transition-state theory on optB88-vdW//r2SCAN+rVV10 (no better than guessing on published processes) gives the initial uptake of RuO4 after the inhibitor 1,3-dimethylimidazol-2-ylidene (100 Pa; a layer with a one-molecule gap in each cell wherever it stays) on bare Ru(0001) versus methylated amorphous SiO₂ (a model of SiOCH), with 2.8 Si-CH₃ and 1.4 OH per nm² (p_precursor = 10 Pa) (remark: r2SCAN+rVV10 missed its lab check on sticking probabilities; first steps on ideal surfaces, not a film's selectivity; one patch of a glass that a learned potential made; the slab may have a lower form; this approach missed its lab check on selectivity; uptake on Ru(0001) may be too high; uptake on SiOCH may be too low) a log10[uptake rate on Ru(0001) / uptake rate on SiOCH] at 150 °C of 12.0, a log10[uptake rate on Ru(0001) / uptake rate on SiOCH] at 250 °C of 10.5 and a log10[uptake rate on Ru(0001) / uptake rate on SiOCH] at 350 °C of 9.5.